Calculated properties

Within HSE06 ΔSCF on r2SCAN geometries, the F(O)-Ta(Hf) associate in ordered Hf0.5Zr0.5O2 in Pc (polar orthorhombic phase, Hf and Zr in alternate (001) planes, charge -2, on the O site with 2 Hf at 2.13 to 2.25 Å and 2 Zr at 2.13 to 2.26 Å, atom: Ta with 6 O at 2.02 to 2.60 Å and 1 Zr at 2.93 Å, part of the defect) (remark: such values missed their lab check, which had only other elements; the frozen core may make Ta's shifts 10 to 20% too large) is found to have a core-level Ta 4f binding-energy shift (relative to Ta on Hf's site at charge +1) of -3.99 eV.